Computed values

Crystal & Symmetry & Theory & Result \\
\hline
thallium perrhenate & I4$_{1}$/amd, no. 141 & DFT (r2SCAN) & highest zone-centre vibrational wavenumber excluding the longitudinal-optical (LO) shift 996 cm^-1; frequency of the most intense Raman mode in the 700–1400 cm⁻¹ range 996 cm^-1; scattering efficiency S of the strongest band at Raman shifts from 700 to 1400 cm⁻¹ 355.7 10⁻⁹ per cm and steradian; Raman efficiency summed over all non-longitudinal modes between 700 and 1400 cm⁻¹ 532.8 10⁻⁹ per cm and steradian; peak area of the strongest Raman mode in the 700–1400 cm⁻¹ region normalized to the area of the entire spectrum 37 % \\
Na$_{2}$Li$_{2}$Cu$_{4}$S$_{5}$ & R$\bar{3}$m, no. 166 & r2SCAN+rVV10 & volumetric mass density 3.75 g/cm^3; E$_{compound}$ − E$_{competing}$ phases 10 meV per atom; crystal binding energy relative to isolated atoms 3.71 eV per atom; density of states at the Fermi level 0.48 per eV per atom \\
Ti$_{2}$Mo$_{3}$S$_{10}$ & Cm, no. 8 & DFT (r2SCAN) & computed band gap 0.0 eV \\
Na$_{5}$LiO$_{2}$Se & P4/mmm, no. 123 & DFT (r2SCAN) & formation energy from the elements -1.4 eV per atom \\
YMg3Al5Si3N12 & P1 & DFT (r2SCAN) & volumetric mass density 3.45 g/cm^3; E$_{compound}$ − E$_{competing}$ phases 41 meV per atom; crystal binding energy relative to isolated atoms 5.60 eV per atom \\
Sr$_{2}$PdPtP$_{2}$ & Imm2, no. 44 & DFT (r2SCAN) & total magnetic moment per atom 0.0 μB/atom \\
Li$_{3}$Sn$_{2}$Cl$_{7}$ & P1, no. 1 & r2SCAN+rVV10 & total magnetic moment per atom 0.0 μB/atom \\
SrCa$_{2}$I$_{6}$ & P$\bar{3}$1m, no. 162 & PBEsol's bands and phonons, by Fröhlich's formula & Fröhlich coupling constant α of the more strongly coupled carrier 4.3 \\